Calculated properties

- Ca2Co (I4/mmm): r2SCAN meta-GGA states at the Fermi level 0.66 per eV per atom
- LuSeCl (Pmmn): r2SCAN+rVV10 shifted to the HSE06 gap refractive index at 589 nm (along a) 2.28, refractive index at 589 nm (along b) 2.47, refractive index at 589 nm (along c) 2.16
- Y4GeSeS2 (P2/m): r2SCAN meta-GGA (remark: metallic, and in good metals electrons carry most of the heat) bulk over shear modulus 1.53, longitudinal sound speed 5.51 km/s, transverse sound speed 3.25 km/s, mean sound speed 3.60 km/s, Debye temperature 377 K, minimum lattice thermal conductivity 0.83 W/(m K)
- TiMoP (P-62m): r2SCAN meta-GGA mean interband ε2 from 800 to 2500 nm 26
- Ti2ReHg (P4/mmm): r2SCAN meta-GGA states at Fermi level with spin-orbit coupling 0.68 per eV per atom
- LaV2Fe9 (R-3m): r2SCAN meta-GGA bulk modulus 126 GPa
- GaAl2Sb3 (Cc): r2SCAN+rVV10 shifted to the HSE06 gap calculated onset above band gap 0.29 eV, onset of direct absorption at 10 per μm 2.39 eV, direct absorption at 589 nm 2.8 per μm, efficiency of an ideal solar cell 0.5 μm thick by direct absorption 20.4 %
- Rb2Cu2HgCl6 (C2/m): r2SCAN meta-GGA r2SCAN gap without the coupling 0.51 eV